A Sb substitutional on Ge (SbGe) in KGeH3 (space group P21/m) (substitution level 1/6) was studied in DFT (PBEsol) (remark: doubtful), where its largest on-site spin moment equals 0.032 μ_B.
Within r²SCAN+D3(BJ), a Rh substitutional on Ga (RhGa) (site 1 of 2) in epsilon-GaSe (substitution level 1/16) is found to have a lattice parameter a of 3.768 Å, a lattice parameter c of 15.82 Å, an average distance from the dopant site to its 4 nearest neighbors of 2.383 Å and a relative change in volume per atom of -0.935 %.
A Se substitutional on Te (SeTe) (site 1 of 2) in Sc5BiTe4 (space group C2/m) (substitution level 1/12) was studied in r²SCAN+SOC (remark: doubtful: it includes the strain energy of another functional's geometry), where its substitution energy equals -1.15 eV.
Within r²SCAN+rVV10, a Cr substitutional on Cu (CrCu) in a sheet of CuGeO3 (substitution level 1/6) is found to have a total spin moment per cell of 7 μ_B.
Within DFT (PBEsol), LiSr3IrO6 (space group R-3c) is found to have a D(E) averaged from about 0.4 eV below to about 0.4 eV above EF of 0.398 states/eV per atom, an electron spin polarization in an energy window around EF of -47.29 % and a largest on-site spin moment of 0.895 μ_B.
Within r²SCAN+D3(BJ)-ATM, TiSi3C4 (space group Amm2) is found to have a computed largest gap near EF of 1.778 eV and a computed highest occupied to lowest unoccupied eigenvalue gap of 1.778 eV.
A (101) slab of VMo (space group P4/nmm) (t_film = 10.9 Å) was studied in HSE06 hybrid DFT, where its vacuum work function equals 4.18 eV.
Within DFT (PBEsol), Ba substituting for Cs in Cs2VCl4Br2 (space group I4/mmm) (1 in 8) is found to have a substitution energy of -2.64 eV.